| Crystal | System | Functional | Remark | ⁷⁵As isotropic hfcc [MHz] | ⁷⁵As dipolar hyperfine coupling A_dip (A∥ = A_iso + 2A_dip) [MHz] |
|---|---|---|---|---|---|
| GaAs | W at an interstitial site (Wᵢ), charge +2, spin 1, about C3v symmetry, nucleus: As with 4 Ga at 2.50 to 2.53 Å and 1 W at 2.78 Å, 2.78 Å from the atom with the most spin, mean of 3 alike | DD-PBE0 on HSE06 geometries | the isotropic part lacks core polarization | 0.09 | 17.2 |